Calculated properties

When Rb2HgTe2 (Ibam) is calculated with DFT-r2SCAN, the static dielectric constant is 9.7.
When Li2SeO4·H2O (P1) is calculated with DFT-r2SCAN, the static dielectric constant is 5.9.
We ran DFT-r2SCAN on Zr3O4F4 (P-43m) and found that its static dielectric constant is 21.9.
When Bi2LiNaTe4 (R-3m) is calculated with DFT-r2SCAN, the static dielectric constant is 81.8.